Simulation summary

SnOS in P2<sub>1</sub>3 was studied in PBE, where its density equals 5.658 g/cm³, its lattice constant a equals 5.807 Å and its mean distance from the Sn site to its 3 nearest neighbours equals 2.141 Å. In experiments on SnOS (phase not stated), the density is 5.31 g/cm³ (experimental, not X-ray).